Simulation summary

We ran r²SCAN on tetragonal Ba$_2$Ag$_3$In$_4$Sn in #115 and found that its field gradient Vzz (Ba) is -3.91 ×10²¹ V/m², its field gradient's asymmetry (Ba) is 0.86, its quadrupole coupling size (Ba) is 22.3 MHz, its highest NQR line (Ba) is 12.4 MHz, its field gradient Vzz (Sn) is -9.98 ×10²¹ V/m² and its field gradient's asymmetry (Sn) is 0.00.

When tetragonal Cs$_2$AuI$_6$Br in #139 is calculated with r2SCAN+rVV10, the field gradient Vzz (Cs) is 0.028 ×10²¹ V/m², the field gradient's asymmetry (Cs) is 0.00, the quadrupole coupling size (Cs) is 0.0024 MHz, the highest NQR line (Cs) is 0.0005 MHz, the field gradient Vzz (Br) is 76.0 ×10²¹ V/m² and the field gradient's asymmetry (Br) is 0.00.

When rhombohedral Sr$_3$YIrO$_6$ in #167 is calculated with r²SCAN, the field gradient Vzz (Sr) is 4.02 ×10²¹ V/m², the field gradient's asymmetry (Sr) is 0.40, the quadrupole coupling size (Sr) is 29.6 MHz, the highest NQR line (Sr) is 4.87 MHz, the field gradient Vzz (Y) is -15.9 ×10²¹ V/m² and the field gradient's asymmetry (Y) is 0.00.

We ran r2SCAN+rVV10 on orthorhombic Tl$_5$SbSe$_4$Cl$_2$ in #38 and found that its field gradient Vzz (Sb) is -1.47 ×10²¹ V/m², its field gradient's asymmetry (Sb) is 0.08, its quadrupole coupling size (Sb) is 19.3 MHz, its highest NQR line (Sb) is 5.79 MHz, its field gradient Vzz (Cl) is -2.17 ×10²¹ V/m² and its field gradient's asymmetry (Cl) is 0.12.